Calculated properties

compound & space group & system & functional & remark & G0W0-corrected r2SCAN minimum direct band gap [eV] & direct QP gap minus fundamental QP gap (G_0W_0 from r2SCAN) [eV] \\
\hline
monoclinic Na$_{5}$VO$_{4}$(SO$_{4}$) & P2$_{1}$, no. 4 & start: r²SCAN & G0W0@r2SCAN & - & 7.59 & 0.10 \\
trigonal MgBe$_{2}$As$_{2}$ & P$\bar{3}$m1, no. 164 & start: r²SCAN & G0W0@r2SCAN & - & 3.48 & 2.05 \\
orthorhombic CaNH (calcium imide) & Pnma, no. 62 & - & G0W0@r2SCAN & - & 4.08 & 0.00 \\
double perovskite Ba$_{2}$YSbO$_{6}$ & Fm$\bar{3}$m, no. 225 & start: r²SCAN & G0W0@r2SCAN & - & 6.33 & 0.00 \\
trigonal RbSc(SO$_{4}$)$_{2}$ & P$\bar{3}$, no. 147 & start: r²SCAN & G0W0@r2SCAN & - & 8.79 & 0.08 \\
cubic CaMgNiH$_{4}$ & P2$_{1}$3, no. 198 & - & G0W0@r2SCAN & - & 2.88 & 0.06 \\
orthorhombic KGaH$_{2}$ & Cmcm, no. 63 & - & G0W0@r2SCAN & - & 2.29 & 0.00 \\
monoclinic BeAl$_{2}$SiP$_{4}$ & Pc, no. 7 & start: r²SCAN & G0W0@r2SCAN & - & 2.63 & 0.22 \\
orthorhombic NdPS & Pnma, no. 62 & - & G0W0@r2SCAN & 4f levels left out & 1.31 & 0.28 \\
Na5LiSb2 & P-6m2 & start: r²SCAN & G0W0@r2SCAN & - & 1.63 & 0.00 \\
hexagonal Co(IO$_{3}$)$_{3}$ & P6$_{3}$, no. 173 & start: r²SCAN & G0W0@r2SCAN & - & 3.08 & 0.02 \\
orthorhombic KB$_{2}$F$_{7}$ & P2$_{1}$2$_{1}$2$_{1}$, no. 19 & start: r²SCAN & G0W0@r2SCAN & - & 13.96 & 0.00 \\